When YCuZn [Imm2] is calculated with PET-OMat-S (machine-learned potential), the wavenumber of the lowest-lying optical phonon at the Brillouin zone centre (negative if imaginary) is 66.11 cm-1.
When tin(IV) oxide [R32] is calculated with DFT (PBE), the wavenumber of the lowest-lying optical phonon at the Brillouin zone centre (negative if imaginary) is -48.97 cm-1, the ε∞ (isotropic average) is 2.652, the polarization-averaged long-wavelength refractive index is 1.629 and the optical birefringence (extraordinary minus ordinary) is 0.073. In the lab, SnO2 (P42/mnm) shows a refractive index of 1.997 (at 589 nm). In the lab, SnO2 (cassiterite, P42/mnm) shows a size of the birefringence of 0.1 (single crystal, at 589 nm). In the lab, SnO2 (rutile, P42/mnm) shows an electronic permittivity of 4 (directional average).
When CsCl-type nickel monoaluminide ((110)-plane biaxial strain: +1.6%) is calculated with DFT (PBEsol), the wavenumber of the lowest-lying optical phonon at the Brillouin zone centre (negative if imaginary) is 272.1 cm-1.
We ran SevenNet-0 (machine-learned potential) on InBP2 [P-4m2] and found that its wavenumber of the lowest-lying optical phonon at the Brillouin zone centre (negative if imaginary) is 133.1 cm-1.
We ran PET-MAD-S 1.6+D3(BJ) (machine-learned potential) on elemental selenium [P3121] (remark: doubtful: it relaxed to a cell whose proportions differ from the given one's by over 8%) and found that its wavenumber of the lowest-lying optical phonon at the Brillouin zone centre (negative if imaginary) is 94.50 cm-1.
When a sheet of WMoS4 (+2.25% biaxial strain in its plane) is calculated with DFT (PBEsol), the wavenumber of the lowest-lying optical phonon at the Brillouin zone centre (negative if imaginary) is 137.5 cm-1.
When low quartz (silicon(IV) oxide) (+2% (0001) biaxial strain, out-of-plane dimension fixed) is calculated with PET-OMat-S+D3(BJ) (machine-learned potential), the wavenumber of the lowest-lying optical phonon at the Brillouin zone centre (negative if imaginary) is 121.1 cm-1.
We ran MACE-MPA-0 (machine-learned potential) on Al4PAs2Sb [R3m] (+1% uniaxial strain along [0001]) and found that its wavenumber of the lowest-lying optical phonon at the Brillouin zone centre (negative if imaginary) is 53.64 cm-1.
We ran r2SCAN meta-GGA on SrAl2Si2 [P-3m1] (+2% uniaxial deformation along [0001]) and found that its wavenumber of the lowest-lying optical phonon at the Brillouin zone centre (negative if imaginary) is 110.9 cm-1.
When barium yttrium niobate [Fm-3m] (-0.75% uniaxial deformation along [111]) is calculated with DFT (PBE), the wavenumber of the lowest-lying optical phonon at the Brillouin zone centre (negative if imaginary) is -90.11 cm-1, the ε∞ (isotropic average) is 4.801, the polarization-averaged long-wavelength refractive index is 2.191 and the optical birefringence (extraordinary minus ordinary) is -0.002.
We ran PET-OMat-S+D3(BJ) (machine-learned potential) on ScCuTe2 [P3m1] (+2% uniaxial strain along [11-20]) and found that its wavenumber of the lowest-lying optical phonon at the Brillouin zone centre (negative if imaginary) is 69.07 cm-1.
When Li2MnN2 [P-3m1] is calculated with DFT (PBEsol), the wavenumber of the lowest-lying optical phonon at the Brillouin zone centre (negative if imaginary) is 317.4 cm-1.
We ran PET-OMat-S (machine-learned potential) on Hf6AlSiC4 [P-6m2] and found that its wavenumber of the lowest-lying optical phonon at the Brillouin zone centre (negative if imaginary) is 42.93 cm-1.
We ran PET-MAD-S 1.6 (machine-learned potential) on Cd4HgSe5 [I-4m2] and found that its wavenumber of the lowest-lying optical phonon at the Brillouin zone centre (negative if imaginary) is 22.19 cm-1.
We ran MACE-MPA-0+D3(BJ) (machine-learned potential) on SnSiO4 [C2] and found that its wavenumber of the lowest-lying optical phonon at the Brillouin zone centre (negative if imaginary) is -36.33 cm-1.
When Ta6BSi2 [P-62m] is calculated with PET-OMat-S (machine-learned potential), the wavenumber of the lowest-lying optical phonon at the Brillouin zone centre (negative if imaginary) is 69.55 cm-1.